ordered Sn0.5Si0.5O2 (I4_1/amd), neutral tin-site vacancy, 36-atom simulation cell / GGA-PBE / average displacement of first-nearest-neighbor atoms away from the defect site 0.117 Å / maximum displacement of a host atom from its unrelaxed position 0.159 Å
ordered Ta0.5Nb0.5STe (P-6m2), neutral tellurium-site vacancy, 24-atom simulation cell / PBE+D3(BJ) / average displacement of first-nearest-neighbor atoms away from the defect site -0.247 Å / maximum displacement of a host atom from its unrelaxed position 0.279 Å
GeSiO4 (P-421m), neutral O vacancy (next to 1 Ge and 2 Si), 24-atom cell / GGA-PBEsol / average displacement of first-nearest-neighbor atoms away from the defect site -0.044 Å / maximum displacement of a host atom from its unrelaxed position 0.436 Å
Cd2Mn3O8 (P6_3mc), neutral cadmium-site vacancy (6-fold site), 26-atom simulation cell / GGA-PBE / average displacement of first-nearest-neighbor atoms away from the defect site 0.098 Å / maximum displacement of a host atom from its unrelaxed position 0.139 Å